With r2SCAN meta-GGA, we obtain for the copper zinc oxide Cu3ZnO4 (space group P-1) a D_calc of 6.23 g/cc, a decomposition energy ΔE_d (compound minus competing phases) of 57 meV per atom and a cohesive energy of 3.99 eV/atom. With r2SCAN meta-GGA, we obtain for the barium manganese copper germanide Ba2Mn3CuGe4 (space group P4/nmm) a D_calc of 6.13 g/cc, a decomposition energy ΔE_d (compound minus competing phases) of 11 meV per atom, a cohesive energy of 3.77 eV/atom and a Fermi-level density of states of 0.26 per eV per atom. Calculations on the scandium carbide Sc4C3 (space group I-43d) with r2SCAN+rVV10 yield a D_calc of 3.87 g/cc, a decomposition energy ΔE_d (compound minus competing phases) of -57 meV per atom and a cohesive energy of 6.37 eV/atom. With r2SCAN meta-GGA, we obtain for Au3IrOF4 (space group P-3) a D_calc of 10.86 g/cc, a decomposition energy ΔE_d (compound minus competing phases) of 34 meV per atom, a cohesive energy of 3.57 eV/atom and a Fermi-level density of states of 0.23 per eV per atom. Calculations on GeIr2O7 (space group P2_1/c) with r2SCAN+rVV10 yield a D_calc of 9.38 g/cc, a decomposition energy ΔE_d (compound minus competing phases) of 60 meV per atom, a cohesive energy of 5.03 eV/atom and a Fermi-level density of states of 0.31 per eV per atom. With r2SCAN+rVV10, we obtain for the zirconium tungsten oxide ZrW2O7 (space group P2_1/c) a D_calc of 8.39 g/cc, a decomposition energy ΔE_d (compound minus competing phases) of 46 meV per atom, a cohesive energy of 6.96 eV/atom and a Fermi-level density of states of 0.14 per eV per atom. With r2SCAN meta-GGA, we obtain for YAl(BO3)2 (space group R-3) a D_calc of 3.98 g/cc, a decomposition energy ΔE_d (compound minus competing phases) of 17 meV per atom and a cohesive energy of 6.88 eV/atom. With r2SCAN+rVV10, we obtain for LaHfO2(AsO4) (space group P-1) a D_calc of 7.13 g/cc, a decomposition energy ΔE_d (compound minus competing phases) of 28 meV per atom and a cohesive energy of 6.49 eV/atom. With r2SCAN+rVV10, we obtain for Hg2Cd3Se5 (space group C2) a D_calc of 7.12 g/cc, a decomposition energy ΔE_d (compound minus competing phases) of 35 meV per atom and a cohesive energy of 2.40 eV/atom. Calculations on VWNi2 (space group I-4m2) with r2SCAN meta-GGA yield a D_calc of 11.56 g/cc, a decomposition energy ΔE_d (compound minus competing phases) of 226 meV per atom, a cohesive energy of 5.44 eV/atom and a Fermi-level density of states of 0.51 per eV per atom. With r2SCAN+rVV10, we obtain for the cobalt silver arsenide CoAgAs (space group I4/mmm) a D_calc of 8.23 g/cc, a decomposition energy ΔE_d (compound minus competing phases) of 301 meV per atom, a cohesive energy of 3.59 eV/atom and a Fermi-level density of states of 0.33 per eV per atom. Calculations on VSnAs2 (space group P21) with r2SCAN+rVV10 yield a D_calc of 6.43 g/cc, a decomposition energy ΔE_d (compound minus competing phases) of 67 meV per atom, a cohesive energy of 3.95 eV/atom and a Fermi-level density of states of 0.32 per eV per atom. Calculations on BN (space group Pmc2_1) with r2SCAN meta-GGA yield a D_calc of 2.71 g/cc, a decomposition energy ΔE_d (compound minus competing phases) of 128 meV per atom and a cohesive energy of 6.74 eV/atom. Experimentally, BN (phase not stated) has a density of 2.3 g/cm³ (pyrolytic) and a cohesive energy of 309 kcal/mol. Calculations on the copper fluoride CuF (space group P3_121) with r2SCAN+U yield a D_calc of 5.64 g/cc. With r2SCAN+U, we obtain for LiCo3Fe7GeO16 (space group R3m) a D_calc of 5.02 g/cc and a decomposition energy ΔE_d (compound minus competing phases) of 59 meV per atom. With r2SCAN meta-GGA, we obtain for the lutetium beryllium oxide Lu2BeO4 (space group Fd-3m) a D_calc of 8.45 g/cc, a decomposition energy ΔE_d (compound minus competing phases) of 452 meV per atom and a cohesive energy of 6.56 eV/atom.